First-principles data

* CuNCO in Cmcm, orthorhombic: rVV10 lowest optical phonon at the zone centre (negative if imaginary) -77.81 cm⁻¹
* BaCu3O4 in Cmmm, orthorhombic, under uniaxial strain of +1.5% in the [001] direction: CHGNet 0.3.0 (machine-learned potential) lowest optical phonon at the zone centre (negative if imaginary) 44.98 cm⁻¹
* WO2 in Fm-3m, cubic, (001)-plane biaxial strain: +1%, cell clamped out of plane: PET-MAD-S 1.6 (machine-learned potential) lowest optical phonon at the zone centre (negative if imaginary) 390.6 cm⁻¹
* PdP2 in C2/c: DFT-r2SCAN lowest optical phonon at the zone centre (negative if imaginary) 120.8 cm⁻¹, mean lattice thermal conductivity at 300 K 40.27 W/(m K), mean lattice thermal conductivity at 300 K with a single isotope of each element 43.25 W/(m K)
* AuAgIn4 in P4/mmm, tetragonal: DFT-PBEsol lowest optical phonon at the zone centre (negative if imaginary) 53.95 cm⁻¹
* Ta4Si2CN in P-3m1: DFT-PBEsol lowest optical phonon at the zone centre (negative if imaginary) 84.91 cm⁻¹, resistivity from phonons at 300 K (in the basal plane) 29.32 μΩ cm, resistivity from phonons at 300 K (along c) 28.73 μΩ cm, electron-phonon coupling constant λ 0.624, electrons' mean free path at 300 K 5.055 nm
* SrLaAuSTe2 in Cmcm, orthorhombic: DFT-PBEsol lowest optical phonon at the zone centre (negative if imaginary) 29.63 cm⁻¹
* InGaBAs3 in Cm, monoclinic: PET-MAD-S 1.6 (machine-learned potential) lowest optical phonon at the zone centre (negative if imaginary) 68.82 cm⁻¹, mean lattice thermal conductivity at 300 K 20.12 W/(m K), mean lattice thermal conductivity at 300 K with a single isotope of each element 20.33 W/(m K)